| crystal | symmetry | system | functional | remark | result |
|---|---|---|---|---|---|
| Al2GeSiO7 | Cm | - | optB88-vdW | doubtful: it includes the strain energy of another functional's geometry | formation energy per atom -2.82 eV/atom |
| Mg2Zn3O5 | R3m | under 1.5 GPa | DFT-LDA | - | cell volume per atom 11.4 Å^3/atom |
| PbGa | I-4m2 | - | DFT (PBE) | - | cell volume per atom 26.4 Å^3/atom |
| TiSiC2 | P3m1 | - | DFT (PBE) | without LO-TO splitting | highest-frequency Γ mode without LO–TO splitting 715 1/cm |
| Y4Mn9O17 | P1 | - | PBE+U | - | formation energy per atom -2.65 eV/atom |
| V2S3Se | - | sheet, +1% biaxial strain in its plane | DFT (PBEsol) | - | computed energy band gap 0.00 eV |
| Ge5C3 | P3m1 | - | r2SCAN meta-GGA | - | cell volume per atom 15.6 Å^3/atom |
| InGa4AlN6 | P3m1 | -3% axial strain along [0001] at fixed cross-section | PBE0@PBE | - | computed energy band gap 3.17 eV |
| Ti3Fe5 | Im-3m | -2% (001) biaxial strain | EAM (force field) | - | strain-induced change in total energy 5.132 meV/atom; average in-plane stress (tensile positive) -2.998 GPa |
| Hf2ZrTaSe8 | - | sheet, +0.5% uniaxial strain in its plane, at right angles to a shortest lattice vector | WC | - | work function Φ 5.14 eV |
| Ga2SeS | - | sheet | PBE0@PBE | - | computed energy band gap 3.57 eV |
| D03 Mn3Si | - | - | r2SCAN meta-GGA | - | magnetic moment 0.75 μB per atom |